Calculated properties

formula; space group; case; method; remark; result
CuAl2-type FeSn2; -; Rh_Fe, 1 out of 8; HISS; not the ground state; "density of electronic states g(E) within roughly 0.4 eV on either side of the Fermi level 0.324 states/eV per atom; spin polarisation of the electronic states near the Fermi level -0.94 %; cell spin magnetic moment 17.84 μB; maximum site-projected spin moment 3.030 μB"
Au6Si; P4/mmm; neutral Si vacancy, 28-atom cell, Si-rich; TM; doubtful: it includes the strain energy of another functional's geometry; E_f 1.1 eV
Mn2Fe2PdNi3; P4/mmm, #123; (110) facet, 3.7 Å thick; PET-OMat-S (machine-learned potential); -; surface energy γ 2.0 J/m²
CsGdTe4; P4/nbm, #125; neutral V_Gd, 24-site supercell, all Δμ = 0 relative to the elemental phases; GGA-PBEsol; doubtful; E_f 5.2 eV
LiTlCl4; C2/m, #12; atomically thin sheet, 1 monolayer; HSE06+D3; -; valence band maximum below the vacuum level 9.0 eV
La6Ir2CoAu; R3, #146; Rh_Ir (next to 1 Au and 6 La), 1 out of 6; GGA-PBEsol; -; density of electronic states g(E) within roughly 0.4 eV on either side of the Fermi level 0.811 states/eV per atom
V4GeSiN2; P-6m2; neutral He interstitial, 32-atom cell; HSE; doubtful: the k-mesh, or the interpolation on it, may be too coarse; density of electronic states g(E) within roughly 0.4 eV on either side of the Fermi level 0.521 states/eV per atom
Mg2Pb2Se3Te; P1; neutral Mg vacancy (next to 4 Se and 2 Te), 32-atom cell, from the pure elements; r²SCAN; -; E_f 3.1 eV